First-principles data

Within HSE, Ga$_4$Co$_3$Ti in P4/mmm is found to have a volume of 12.5 Å3/atom.

Within r²SCAN+D3(BJ)-ATM, orthorhombic perovskite lanthanum yttrium oxide (under 9 GPa) is found to have a volume of 14.4 Å3/atom.